amorphous ternary oxide containing gallium and zinc in a mole ratio of 1 to 1, O atom (neighbours Ga at 1.91 Å (which has 4 O), Zn at 1.96 Å (3 O), Zn at 2.07 Å (4 O), Zn at 2.14 Å (4 O); 3.06 Å from the defect) at an O vacancy holding one H (charge -1; as H on metal; the missing O was bonded to 1 Ga and 3 Zn; nearest metals Ga at 1.5 Å, Zn at 1.7 Å, Zn at 1.8 Å, Zn at 2.0 Å and Ga at 3.3 Å)
functional: HSE06 ΔSCF on r²SCAN geometries
remark: not checked against measurements; a learned potential made the glass; metals trap two of the electrons, and in HSE06 such forms are almost never as stable as charge +1; without the cell's charged background, about 0.2 eV higher per unit of positive charge
core-level O 1s binding-energy shift (relative to its element's mean in the defect-free film): 0.34 eV

bare Pt(111), one impact of a neutral 6.8 eV Xe atom, incident at 45° from the normal, on a line that passes 0.92 Å from Pt at the top and 1.05 Å from Pt at the top, slab at 0 K, depths below the host's highest atom, negative above it
functional: r²SCAN molecular dynamics
remark: one trajectory, not a mean
depth of the projectile (at 1.3 fs): -4.42 Å
depth of the projectile (at 24 fs): -3.90 Å
depth of the projectile (at 44.4 fs): -3.44 Å
depth of the projectile (at 64.9 fs): -2.98 Å
depth of the projectile (at 85.6 fs): -2.52 Å
depth of the projectile (at 107.4 fs): -2.10 Å

CH2CHCCH adsorbed on the NiSi (010) facet terminated by nickel and silicon (b axis shortest, c axis longest)
functional: rev-vdW-DF2
remark: this method missed its lab check
adsorption energy (negative if bound): -3.46 eV
formation energy (against CH4(g) and H2(g)): 3.44 eV

neutral loss of CH3 on electron ionization of gaseous AcOH (products: HOCO⁺ + CH3 + 2 e⁻), parent molecule: acetic acid
functional: B2GP-PLYP-D3(BJ)//ωB97X-D3(BJ)
remark: this method's mean absolute error is over its lab check's limit
thermochemical threshold energy at 0 K: 11.94 eV